First-principles data

With HSE06, we obtain for Tl4CrI6 (No. 66) a calculated band gap of 2.47 eV.
With r2SCAN, we obtain for WH (No. 194) a calculated band gap of 0.00 eV.
With HSE06, we obtain for CsPr(CO3)2 (No. 2) (remark: 4f levels left out) a calculated band gap of 6.46 eV.
With HSE06, we obtain for BaSb2Se4 (P21/c) a calculated band gap of 1.64 eV.
With r2SCAN, we obtain for ZnCr2O7 (P21) a calculated band gap of 2.69 eV.
With HSE06, we obtain for C4H12Cu2F4N2O4 (No. 15) a calculated band gap of 4.20 eV.
With HSE06, we obtain for YInTe2 (No. 10) a calculated band gap of 1.07 eV.
Calculations on KAuGeS3 (No. 14) with HSE06 yield a calculated band gap of 3.16 eV.
With HSE06, we obtain for ZnScGaO4 (No. 74) a calculated band gap of 4.49 eV.
With r2SCAN, we obtain for Nb2RuB2 (No. 71) a calculated band gap of 0.00 eV.
With HSE06, we obtain for K6TcF12 (No. 2) a calculated band gap of 1.49 eV.
With r2SCAN, we obtain for La2Ni16Al (No. 160) a calculated band gap of 0.00 eV.